{"formula": "MoCr₂Na₃O₆", "sg": "C2/m", "xc": "r²SCAN", "calculated band-gap energy [eV]": 1.90}
{"formula": "Ba₂TeSe₃", "sg": "P2₁", "xc": "HSE06", "calculated band-gap energy [eV]": 1.36}
{"formula": "CdSr₂I₆", "sg": "P-31m", "xc": "HSE06", "calculated band-gap energy [eV]": 3.41}
{"formula": "KSi", "sg": "P-43n", "xc": "DD-r2SCANH", "calculated band-gap energy [eV]": 2.34}
{"formula": "CuMnNdGe₂", "sg": "I-4m2", "xc": "r²SCAN", "remark": "4f levels left out", "calculated band-gap energy [eV]": 0.00}
{"formula": "In4Hf3O12", "sg": "P-1", "xc": "r²SCAN", "calculated band-gap energy [eV]": 3.30}
{"formula": "LaRbCs₂F₆", "sg": "Fm-3m", "xc": "PBE", "calculated band-gap energy [eV]": 5.73}
{"formula": "LiGe₂VO₆", "sg": "C2/c", "xc": "r2SCAN+U", "calculated band-gap energy [eV]": 1.74}
{"formula": "wurtzite LiBr", "xc": "PBE", "calculated band-gap energy [eV]": 4.91, "lab value": "LiBr (NaCl structure, Fm-3m): band gap 7.95 eV"}
{"formula": "Suzuki phase MgLi₆F₈", "xc": "HSE06", "calculated band-gap energy [eV]": 10.96}
{"formula": "Ni₂Sr₆O₉", "sg": "I4/m", "xc": "r²SCAN", "calculated band-gap energy [eV]": 1.37}
{"formula": "beta-NaS", "sg": "P6₃/mmc", "xc": "HSE06", "calculated band-gap energy [eV]": 2.37}